r2SCAN+rVV10 gives a surface Hf atom (bonded to 6 O; 0.8 Å below the adsorbate-free surface's top heavy atom) beside intact adsorbed acetic acid on bare, unpassivated (001) surface of the monoclinic polymorph of HfO2 (surface coverage 0.95 nm⁻²) (remark: the surface is metastable, as it has a lower form; at best metastable, as a reacted form is lower; a bond of the surface opens) a shortest Hf–O bond length of 2.03 Å and a largest bond length d(Hf–O) of 2.21 Å.